Computed values

WV₂S₆, two-dimensional crystal, fixed WMo₂S₆ cell / GGA-PBE / density of states within about 0.2 eV of the Fermi level 0.493 states/eV per atom / spin polarisation near the Fermi level 17.25 % / largest spin moment on one atom 0.220 μB
tetragonal YIn₂GaN₄ (I4/mmm, No. 139) / GGA-PBEsol (remark: doubtful) / density of states within about 0.2 eV of the Fermi level 0.008 states/eV per atom
tetragonal SrTi₂ZrO₆ (P4/mmm, No. 123), 12 GPa / r²SCAN / density of states within about 0.2 eV of the Fermi level 0.451 states/eV per atom
cubic LiYCu₄ (F-43m, No. 216), uniaxial strain ε = -0.75% along [110] / LDA / density of states within about 0.2 eV of the Fermi level 0.577 states/eV per atom / energy relative to the unstrained cell 0.218 meV/atom / uniaxial stress, positive in tension -0.792 GPa